Computed values

rev-vdW-DF2 gives the reaction Pt(CH3)(CO)2* → Pt(CO)2* + CH3* on Pt(111) (remark: the barrier may be too low, as DFT didn't follow the whole path; an earlier saddle may be higher) a dTS(Pt-C), breaking bond of 2.73 angstrom, a ν_imag of the transition state (magnitude, slab frozen) of 95 1/cm, a transition-state net Bader charge of the adsorbate of 0.09 e and a ZPE correction to the forward barrier of 0.00 eV.